1. CaLaCo (space group Cmcm): r²SCAN average volume of calcium atoms by Bader partitioning 39.0 Å^3, average volume of lanthanum atoms by Bader partitioning 30.8 Å^3, average volume of cobalt atoms by Bader partitioning 24.3 Å^3
2. Mg$_2$Rh$_6$C (space group Fm-3m): r²SCAN average volume of magnesium atoms by Bader partitioning 5.1 Å^3, average volume of rhodium atoms by Bader partitioning 17.4 Å^3, average volume of carbon atoms by Bader partitioning 6.8 Å^3
3. YZnGe$_2$ (space group I4/mmm): r²SCAN average volume of yttrium atoms by Bader partitioning 15.5 Å^3, average volume of zinc atoms by Bader partitioning 15.1 Å^3, average volume of germanium atoms by Bader partitioning 23.6 Å^3
4. LiCl$_2$F$_8$ (space group C2/c): r²SCAN+rVV10 average volume of lithium atoms by Bader partitioning 3.2 Å^3, average volume of chlorine atoms by Bader partitioning 12.5 Å^3, average volume of fluorine atoms by Bader partitioning 14.3 Å^3